{"formula": "Ga2InN3", "sg": "P-3m1, No. 164", "case": "uniaxial strain ε = -1% along [11-20]", "xc": "DFT-PBE", "theoretical bandgap [eV]": 0.31}
{"formula": "MgZn2O3", "sg": "P3m1, No. 156", "xc": "MACE-MPA-0 (machine-learned potential)", "Voigt–Reuss–Hill shear modulus [GPa]": 42.31, "E_Hill [GPa]": 114.3, "elastic stiffness coefficient c11 [GPa]": 193.2, "elastic stiffness coefficient c12 [GPa]": 108.5, "elastic stiffness coefficient c13 [GPa]": 91.23, "elastic stiffness coefficient c33 [GPa]": 183.3}
{"formula": "BaPbHf2O6", "sg": "Pmm2, No. 25", "xc": "LAK", "effective mass of electrons [m_0]": 0.89}
{"formula": "EuRh8CoSi2", "sg": "I41/amd", "xc": "PBE+U", "length of lattice vector a [Å]": 10.41, "unit-cell edge length c [Å]": 6.742}
{"formula": "Ag3AuCl4", "sg": "I4/mmm, No. 139", "xc": "PBE+D3(BJ)", "theoretical bandgap [eV]": 0.00}
{"formula": "MnZnSe2", "sg": "P-6m2, No. 187", "xc": "DFT (LDA)", "remark": "doubtful: it includes the strain energy of another functional's geometry", "formation energy from the elements [eV atom⁻¹]": -0.14}
{"formula": "ordered Ga0.5Al1.5O3", "sg": "R3, No. 146", "case": "uniaxial strain ε = +2% along [11-20]", "xc": "DFT-PBEsol", "energy difference ΔE with respect to the unstrained lattice [meV per atom]": 3.831, "axial stress under uniaxial loading (tensile positive) [GPa]": 7.197}
{"formula": "GeTiO4", "sg": "P-421m", "case": "-1.6% biaxial strain in the (001) plane", "xc": "DFT-PBE", "length of lattice vector a [Å]": 4.478, "unit-cell edge length c [Å]": 5.999, "ρ [g/cm³]": 5.093, "avg. NN distance r_NN [Å]": 1.919, "minimum first-shell coordination distance d_min of O [Å]": 1.912, "longest O–neighbour distance in the first coordination sphere [Å]": 1.972}